Simulation summary

Si at the Σ17 (530)[001] symmetric tilt boundary in bcc Mo, 0.87 nm² per solute atom; r²SCAN (remark: only its sign was checked against measurements); ΔW_sep per solute atom (Rice-Wang), solute at the most stable site of either fracture surface, negative for embrittlement -1.12 eV; solute-induced change in work of separation, with the solute at its most stable site on either fracture surface -0.21 J/m^2
titanium impurity at the CSL Σ9 (221)[1-10] symmetric tilt boundary in fcc copper, 0.77 nm² per solute atom; RPBE (remark: only its sign in r2SCAN was checked against measurements); ΔW_sep per solute atom (Rice-Wang), as-cleaved solute site, negative for embrittlement 0.58 eV